vacancy-ordered double perovskite Rb2SnCl6 was studied in DFT (PBE), where its E_form equals -1.52 eV per atom. Measurements on it find a formation enthalpy of -1529 kJ/mol (single crystal, 298 K).